At the DFT (r2SCAN) level, AuMo4Nb5 (P4/mmm) shows a reflectance dip wavelength of 390 nm and a reflectivity at the dip of 53 %.